Computed values

With DFT (LDA), we obtain for N substituting for C in Mo4InGeC2 [P-6m2] (1 in 8) an electronic DOS in a window of about ±0.4 eV centered on the Fermi energy of 0.601 states/eV per atom. Calculations on a V_Ta^× center (4-fold site) in TaMoS3Te [Pm, monoclinic] (24-atom host supercell) with r²SCAN+D3(BJ) yield a mean outward NN displacement Δr around the defect of 0.020 angstrom and a largest displacement of a host atom of 0.341 angstrom.